DFT-PBEsol gives the band of the antisymmetric Ti-O stretch of O bonded to three Ti (16 modes per cell) on TiN(111) with 1 ML O in the next-layer N positions and H on one third of the O (0.9 nm² cell) (remark: not checked against measurements; an idealized termination) an out-of-plane IR intensity per cell of 0.0 km/mol.